* surface-fluorinated monoclinic HfO2(-111) (F areal density 18.3 nm⁻²), one impact of a neutral 5 eV Cl atom, at normal incidence onto a 0 K slab, aimed 0.1 Å from the highest Hf, flight line 0.54 Å from F (height 1.8 Å above the top) and 0.10 Å from Hf (at the top): r2SCAN molecular dynamics (remark: the total energy wasn't well conserved; one trajectory, not a mean) maximum recoil energy Er,max of O slab atoms 0.16 eV, maximum recoil energy Er,max of Hf slab atoms 0.30 eV, maximum recoil energy Er,max of F slab atoms 3.01 eV
* Ru(0001), with a quarter layer of O in hcp hollows (2×2), C atom (bonded to 2 H, C and Si) of intact adsorbed Si(nPr)(OMe)3, coverage 0.57 per nm²: PBEsol ΔSCF on r2SCAN+rVV10 geometries (remark: its lab check passed, but had no case like this) EB(C 1s) (EF = 0, calibrated to one experimental line) 284.45 eV
* α-AlF3(01-12) at its fivefold site, ligand transfer F* + TiCl4 → Cl* + TiFCl3, which hands Cl to a top Al atom (originally bonded to 5 F; already with 2 Cl in place of as many F), 1.92 nm² cell: RPBE//r2SCAN+rVV10 (remark: not checked against measurements; other bonds change too; the ligand ends on another atom) net reaction energy including product desorption, relative to the separated reactants -0.06 eV
* amorphous In-Zn oxide (In:Zn = 1:2), Zn atom (bonded to 4 O; 3.92 Å from the defect) at an O vacancy (charge +2; the missing O was bonded to 4 Zn; nearest metals Zn at 2.0 Å, Zn at 2.1 Å, Zn at 2.3 Å, Zn at 2.5 Å and Zn at 3.5 Å): r2SCAN (remark: such values missed their lab check; a learned potential made the glass; includes a lasting rearrangement of the glass) C_Q(⁶⁷Zn) 19.2 MHz, electric field gradient asymmetry parameter 0.25
* Zn diffusion along the coincidence interface of Cu(111) with O-terminated α-quartz SiO2(0001), matched at 4:1 surface cells, rotated by 0°, SiO2 strained by 2.8% and 2.8%: PBEsol (remark: the same calculation in r2SCAN missed its lab check; an idealized interface) migration energy of the Zn–vacancy pair on Cu sites along [-101] 1.74 eV, migration energy of the Zn–vacancy pair on Cu sites along [1-21] 1.74 eV
* gaseous SiEt(OMe)3, name: ethyltrimethoxysilane: binary-encounter-Bethe (BEB) theory on G0W0 levels//ωB97X-D3(BJ) (remark: not checked against measurements) electron-impact ionization rate constant (Maxwellian EEDF, Te = 2 eV) 3.4e-16 m³/s, electron-impact ionization rate constant (Maxwellian EEDF, Te = 3 eV) 3.3e-15 m³/s, electron-impact ionization rate constant (Maxwellian EEDF, Te = 5 eV) 2.5e-14 m³/s, electron-impact ionization rate constant (Maxwellian EEDF, Te = 10 eV) 1.4e-13 m³/s
* 4H-SiC [P63mc], Ga on Si's site next to Mg on Si's site, 4H polytype, charge 0, spin 3/2, on the hexagonal site of Si and the quasi-cubic site of Si, about Cs symmetry, nucleus: Ga with 4 C at 1.99 Å, part of the defect, 1.99 Å from the atom with the most spin: DD-PBE0 on HSE06 geometries (remark: the isotropic part lacks core polarization) ⁶⁹Ga isotropic hyperfine coupling -31.6 MHz, Ga-69 dipolar hyperfine constant A_dip (A∥ = A_iso + 2A_dip) 2.83 MHz
* aqueous-phase [MnI(H2O)5]+, octahedral, spin multiplicity 6: ωB97M-V/SMD//B3LYP-D4 with no outer waters intrinsic atomic orbital (IAO) charge of the Mn atom 1.40 e, iodine ligand partial charge from intrinsic atomic orbital analysis -0.80 e, mean IAO partial charge on the H₂O ligands 0.08 e, most positive H atomic charge (IAO) 0.433 e, atomic spin population of manganese 4.80
* alpha-cristobalite SiO2 (101) surface carrying 4.9 × 10¹⁴ single silanols/cm², band of the skeletal bend at CH bonded to two C and Hf (mixed with the bend of CH bonded to two C and Hf; skeletal bend at Hf bonded to six C and two O; the highest in wavenumber of 3 such; one mode per cell) at the reacting site after the step O-H* + Hf(MeCp)2Me(OMe) → O-Hf(MeCp)Me(OMe)* + MeCpH, lateral cell size 1.6 nm²: PBEsol (remark: not checked against measurements; the product may have lower forms; rough, from few k-points) per-cell infrared absorption intensity summed over x and y in the surface plane 7.4 km/mol
* hexagonal La2O3, Si-for-La substitution next to a Sr-for-La substitution, charge 0, atom: O with 1 Si at 1.65 Å, 2 La at 2.62 to 2.63 Å and 1 Sr at 2.90 Å, 1.6 Å from the defect: HSE06 ΔSCF on r2SCAN geometries (remark: such values missed their lab check) O 1s BE shift referenced to the same crystallographic site in the pristine host 1.01 eV, O 1s XPS chemical shift vs. the mean of all oxygen sites in the defect-free crystal 1.14 eV
* O vacancy near the interface of HfO2 on SiO2 on Si(001), located 0.1 Å into the amorphous HfO2 film from interface 3, the second SiO2/HfO2 interface, bonded to 2 Hf atoms and 1 Si atoms: HSE06 (remark: one site in one model; shallow levels aren't counted; a lower structure may be missing) stable charge state at the Si VBM 2 e, equilibrium charge state at EF = EC in Si 0.00 e
* interstitial H near the interface of HfO2 on GaN(0001), 1.0 Å into the amorphous HfO2 from interface 1, the Ga face, (0001), of GaN against HfO2, bonded to 1 O at charge +1, bonded to 2 Hf at charge -1: r2SCAN (remark: one site in one model; not converged with the cell's size; the same calculation in HSE06 missed its lab check) (+1/-1) charge transition level above the VBM of GaN 1.98 eV
* RhCl adsorbed on Si-terminated MnP-type RhSi(011) (axes b < a < c) precovered with 3.8 Cl per nm², simulation cell of 1.58 nm² in the surface plane: rev-vdW-DF2 Bader net charge Q_ads -0.87 e, work function change upon adsorption, ΔΦ 0.07 eV, ω_max of the adsorbate (harmonic) 327 cm⁻¹
* a-In–Ga–Zn–O with cation ratio In:Ga:Zn = 1:2:1, Zn atom (bonded to 4 O; to 5 O without the defect; 3.66 Å from the defect) at an O vacancy holding one H (charge -1; as H on metal; the missing O was bonded to 1 In and 2 Ga; nearest metals Ga at 1.9 Å, Ga at 1.9 Å, Zn at 3.0 Å, Ga at 3.1 Å and Ga at 3.2 Å): r2SCAN (remark: not checked against measurements; a learned potential made the glass; it may ionize in a larger cell; metals trap two of the electrons, and in HSE06 such forms are almost never as stable as charge +1; includes a lasting rearrangement of the glass; without the cell's charged background, about 0.2 eV higher per unit of positive charge; with the core hole its sign may differ) initial-state Zn 1s core-level shift (CLS) from the mean Zn binding energy in the defect-free film -0.01 eV, Zn 1s binding energy shift in the initial-state approximation, relative to the same atom without the defect 0.29 eV
* RhAl [Pm-3m], Mg on Rh's site: r2SCAN (remark: not checked against measurements) solution energy of Mg relative to bulk Mg and bulk Rh 2.90 eV
* SiF3–NHCH3 + H3O⁺(aq) (Si–N acid hydrolysis, SiCN cluster model), extra explicit waters: 3, etchant: 1 M, mechanism: associative: LC-ωPBE-D3(BJ)/SMD//B3LYP-D4 (remark: this method missed its lab check; probably too high, as the hydronium must stay beside the bond; ωB97M-V's Si-N barriers are far below those from measured etch rates) ΔG‡(25 °C, largest rise from reactants or any earlier minimum, incl. off-path) 70.6 kJ/mol, log10 of the per-bond transition state theory rate in s⁻¹ at 25 °C in 1 M etchant 0.4